Calculated properties

Formula	Space group	System	Functional	Remark	Result
monoclinic HfO2	P21/c	C on O's site, on the O site with 3 Hf neighbours at a mean 2.08 Å, net spin 1 μB at charge +1 and 0 μB at charge 0, in a metastable form at charge 0	DD-r²SCAN	it has rearranged away from the named sites; one charge is never the lowest (negative U)	offset ΔQ of the potential energy curve minima for charge states +1 and 0 5.02 amu^½ Å; maximum atomic displacement between charge states +1 and 0 0.49 Å
beta-Si3N4	P63/m	interstitial Fe, net spin 2 μB at charge -2 and 1 μB at charge -3	DFT-HSE06	the same atoms are lower as another defect; may be a broken-symmetry spin state	offset ΔQ of the potential energy curve minima for charge states -2 and -3 2.38 amu^½ Å; maximum atomic displacement between charge states -2 and -3 0.25 Å
4H-SiC	P63mc	interstitial Ag, net spin 1 μB at charge 0 and 0 μB at charge -1, in a metastable form at charge -1	DFT-r2SCAN	one charge is never the lowest (negative U)	offset ΔQ of the potential energy curve minima for charge states 0 and -1 1.45 amu^½ Å; maximum atomic displacement between charge states 0 and -1 0.11 Å
low quartz (silicon(IV) oxide)	-	sodium interstitial, net spin 1 μB at charge 0 and 0 μB at charge -1, in a metastable form at charge -1	DFT-r2SCAN	one charge is never the lowest (negative U)	offset ΔQ of the potential energy curve minima for charge states 0 and -1 7.10 amu^½ Å; maximum atomic displacement between charge states 0 and -1 1.06 Å
diamond cubic elemental silicon	-	iron–hydrogen complex (Fe(i)–H(i)), net spin 3 μB at charge +2 and 2 μB at charge +1, in a metastable form at charge +2	DFT-HSE06	-	offset ΔQ of the potential energy curve minima for charge states +2 and +1 1.96 amu^½ Å; maximum atomic displacement between charge states +2 and +1 0.28 Å
alpha-aluminium oxide	-	chromium substituting for aluminum, net spin 1 μB at charge +2 and 2 μB at charge +1	DFT-HSE06	-	offset ΔQ of the potential energy curve minima for charge states +2 and +1 1.31 amu^½ Å; maximum atomic displacement between charge states +2 and +1 0.16 Å
wurtzite gallium mononitride	-	antimony substituting for nitrogen, net spin 1 μB at charge +3 and 2 μB at charge +2	HISS	the spin is unsure	offset ΔQ of the potential energy curve minima for charge states +3 and +2 7.16 amu^½ Å; maximum atomic displacement between charge states +3 and +2 0.65 Å
zinc-blende Si0.5Ge0.5	No. 216	manganese interstitial, an ordered alloy, net spin 4 μB at charge +1 and 3 μB at charge 0	HISS	the spin is unsure; one charge would lose its carrier to a band	offset ΔQ of the potential energy curve minima for charge states +1 and 0 1.56 amu^½ Å; maximum atomic displacement between charge states +1 and 0 0.08 Å
monoclinic zirconium oxide	No. 14	mercury substituting for zirconium, net spin 0 μB at charge 0 and 1 μB at charge -1, in a metastable form at charge 0	HISS	one charge is never the lowest (negative U)	offset ΔQ of the potential energy curve minima for charge states 0 and -1 4.97 amu^½ Å; maximum atomic displacement between charge states 0 and -1 0.37 Å
indium gallium zinc oxide (InGaZnO4)	No. 10	rhenium substituting for gallium, with its cations ordered, net spin 1 μB at charge +3 and 2 μB at charge +2	DFT-r2SCAN	-	offset ΔQ of the potential energy curve minima for charge states +3 and +2 2.05 amu^½ Å; maximum atomic displacement between charge states +3 and +2 0.07 Å
cubic diamond (carbon)	-	monovacancy, net spin 0 μB at charge +2 and 1 μB at charge +1	DFT-r2SCAN	one charge would lose its carrier to a band	offset ΔQ of the potential energy curve minima for charge states +2 and +1 0.32 amu^½ Å; maximum atomic displacement between charge states +2 and +1 0.03 Å
wurtzite aluminium nitride	-	germanium substituting for nitrogen, net spin 0 μB at charge +5 and 1 μB at charge +4	HISS	one charge is never the lowest (negative U); an unsure charge correction	offset ΔQ of the potential energy curve minima for charge states +5 and +4 8.68 amu^½ Å; maximum atomic displacement between charge states +5 and +4 0.85 Å